Q: What does mBEEF give for the Nb_Ca defect in cubic calcium metasilicate perovskite (site fraction 1/8)?
A: The substitution energy is 7.88 eV.

Q: What does PBEsol give for the (001) facet of pyrite-type iron ditelluride (d_slab = 12.4 Å)?
A: The surface energy is 0.98 J/m2.